Simulation summary

We ran r2SCAN on HSE06 geometries on Be on Al's site next to Ge on Al's site in wurtzite AlN [P63mc] (charge -1, spin 1/2, about Cs symmetry, nucleus: N with 1 Be at 1.79 Å, 2 Al at 1.89 Å and 1 Ge at 1.95 Å, 1.95 Å from the atom with the most spin) (remark: this charge is never the stable one; in a test radical the isotropic part was over 25% off the all-electron value) and found that its isotropic ¹⁴N hyperfine coupling a is 60.6 MHz and its axial ¹⁴N hyperfine coupling b (A∥ = a + 2b) is 6.82 MHz.